Simulation summary

GGA-PBEsol run on Rh7Co2 in No. 162 (remark: not the ground state) finished: density of states within about 0.2 eV of the Fermi level = 1.470 states/eV per atom, spin polarisation near the Fermi level = 7.34 %, shear modulus (Hill average) = 152.7 GPa, Young's modulus (Hill average) = 384.9 GPa, elastic constant C11 = 506.1 GPa, elastic constant C12 = 178.2 GPa
r²SCAN+rVV10 run on Mn4RhCo3(100) in No. 139, 10.1 Å film finished: density of states within about 0.2 eV of the Fermi level = 0.705 states/eV per atom, spin polarisation near the Fermi level = 52.02 %, largest spin moment on one atom = 3.782 μB
r²SCAN run on ordered Ba0.8Sr0.2Zn in No. 123 finished: density of states within about 0.2 eV of the Fermi level = 0.799 states/eV per atom
rVV10 run on SnSiTe3 in No. 162 finished: density of states within about 0.2 eV of the Fermi level = 0.453 states/eV per atom
MVS run on YPd2Ga(100) in No. 62, 10.9 Å film finished: density of states within about 0.2 eV of the Fermi level = 0.604 states/eV per atom
GGA-PBEsol run on HfZrMo, film, in (100) orientation,, about 8 Å thick, with Ti for the outermost Zr finished: density of states within about 0.2 eV of the Fermi level = 1.407 states/eV per atom
r²SCAN run on Ti4NiAl7(001) in No. 71, 18.0 Å film finished: density of states within about 0.2 eV of the Fermi level = 0.601 states/eV per atom
r²SCAN+rVV10 run on NiAu2CuSn2(100) in No. 71, 7.9 Å film (remark: doubtful) finished: density of states within about 0.2 eV of the Fermi level = 0.373 states/eV per atom
HSE run on RhPt3(100) in No. 139, 7.8 Å film finished: density of states within about 0.2 eV of the Fermi level = 0.971 states/eV per atom
HSE run on Au2Al(110) in No. 36, 9.6 Å film finished: density of states within about 0.2 eV of the Fermi level = 0.206 states/eV per atom
rev-vdW-DF2 run on BaMgAg in Pnma, (001) surface, 17.9 Å film (remark: doubtful) finished: density of states within about 0.2 eV of the Fermi level = 0.694 states/eV per atom
r²SCAN run on SrCu3Si2 in P63/mmc, (10-10) surface, 7.0 Å film finished: density of states within about 0.2 eV of the Fermi level = 0.421 states/eV per atom
HSE run on Mo2IrNiGe2(001) in No. 115, 18.9 Å film finished: density of states within about 0.2 eV of the Fermi level = 0.367 states/eV per atom, spin polarisation near the Fermi level = 13.65 %, largest spin moment on one atom = 1.197 μB
HSE run on FePt2Au, (11-20) film, about 8 Å thick, with Li for the outermost Au finished: density of states within about 0.2 eV of the Fermi level = 0.313 states/eV per atom, spin polarisation near the Fermi level = -36.46 %, largest spin moment on one atom = 3.450 μB
GGA-PBEsol run on Pt2GeSn in Pmmn finished: density of states within about 0.2 eV of the Fermi level = 0.364 states/eV per atom, shear modulus (Hill average) = 49.17 GPa, Young's modulus (Hill average) = 133.5 GPa, Poisson's ratio (Hill average) = 0.358, longitudinal speed of sound in a polycrystal = 4.118 km/s, transverse speed of sound in a polycrystal = 1.938 km/s
r²SCAN+rVV10+SOC run on ordered MoSe0.5Te1.5 in No. 6, atomically thin sheet, 2 layers finished: density of states within about 0.2 eV of the Fermi level = 0.225 states/eV per atom